Computed values

C11b Cr2Al (I4/mmm), Be substituting for Al, 1 in 9
functional: MACE-MPA-0 (machine-learned potential)
energy of substitution: 0.81 eV

Zn3Ni4Mn2(100) slab (C2/m, No. 12), slab thickness = 11.2 Å
functional: hybrid DFT (HSE06)
calculated band gap Eg: 0.00 eV

Au3Y2La3(001) slab (Immm, No. 71), slab thickness = 10.9 Å
functional: DFT-PBEsol
γ_surf: 1.36 J/m^2

SnAuPd2Sb (P3m1, No. 156), neutral antisite gold on the antimony sublattice, simulation box of 30 atoms
functional: DFT (r2SCAN)
average outward breathing displacement of the defect's nearest neighbours: 0.021 Å
maximum displacement of a host atom from its unrelaxed position: 0.167 Å

InGa4AlSb6 (Cm), (010) surface, 13.1 Å film
functional: HISS+SOC
remark: doubtful: it includes the strain energy of another functional's geometry
γ_surf: 0.50 J/m^2

NdRu4Sb12 (Im-3), Pd substituting for Ru, 25% Pd
functional: PBEsol+SOC
density of states within about 0.4 eV of the Fermi energy: 0.576 states/eV per atom
total magnetization of the cell: 3.777 μ_B
maximum site-projected spin moment: 3.271 μ_B
highest atom-resolved orbital moment mL in absolute value: 2.487 μ_B

NiK3O2 (P41212, No. 92), neutral hydrogen at an interstitial site, 24-atom cell, μi = μi(pure element)
functional: mBEEF
remark: doubtful: it includes the strain energy of another functional's geometry
defect formation energy: 0.22 eV

Ni5Ir(10-10) slab (P-62m, No. 189), slab thickness = 11.3 Å
functional: HSE03
density of states within about 0.2 eV of the Fermi energy: 0.288 states/eV per atom
spin polarization P close to the Fermi level: -12.43 %
maximum site-projected spin moment: 1.294 μ_B

ZnCu2GeS2Se2(110) slab (Pmn21, No. 31), slab thickness = 10.0 Å
functional: DFT (LDA)
ionization potential: 5.18 eV

Zn2CdMgTe4(11-20) slab (P3m1, No. 156), slab thickness = 8.8 Å
functional: HISS
ionization potential: 6.32 eV

Ba2GeSe4 (P21/m, No. 11), lead atom occupying a germanium lattice site, 1 of 4 replaced
functional: hybrid DFT (HSE06)
remark: doubtful: it includes the strain energy of another functional's geometry
energy of substitution: 1.23 eV

Ti4Zr2HfN7 (R3m, No. 160)
functional: DFT (LDA)
density of states within about 0.4 eV of the Fermi energy: 0.385 states/eV per atom

NiPdGe(10-10) slab (P-62m, No. 189), slab thickness = 21.5 Å
functional: DFT-PBEsol
density of states within about 0.2 eV of the Fermi energy: 0.332 states/eV per atom

chromium gallium carbide(11-20) slab (R3m, No. 160), slab thickness = 8.5 Å
functional: DFT-PBEsol
workfunction: 4.22 eV

CaAuBiSe3 (P21/m), (100) surface, 15.1 Å film
functional: DFT (r2SCAN)
ionization potential: 4.91 eV

MoAlCN (P3m1, No. 156), neutral vacant carbon site, simulation box of 36 atoms
functional: DFT (r2SCAN)
density of states within about 0.4 eV of the Fermi energy: 0.375 states/eV per atom